Crystal; Symmetry; Case; Method; Remark; Result
wurtzite AlN; P63mc; S on N's site next to Zr on Al's site, charge -1, spin 1/2, about C1 symmetry, nucleus: Al with 4 N at 1.83 to 1.91 Å, 3.12 Å from the atom with the most spin; HSE06; the ground state is unsure; "²⁷Al nuclear quadrupole coupling constant (NQCC) -5.34 MHz; quadrupole asymmetry parameter 0.58; integrated spin magnetization in the atom's Voronoi volume 0.001 electrons; integrated s spin density inside the atomic PAW sphere 0.001 electrons; PAW-sphere p spin population of the atom 0.001 electrons"
α-Al2O3; R-3c; C on O's site next to Ca on Al's site, charge -1, spin 1, about C1 symmetry, nucleus: Al with 5 O at 1.86 to 2.01 Å and 1 C at 1.94 Å, 1.94 Å from the atom with the most spin; r2SCAN on HSE06 geometries; -; "²⁷Al nuclear quadrupole coupling constant (NQCC) -9.66 MHz; integrated spin magnetization in the atom's Voronoi volume 0.047 electrons"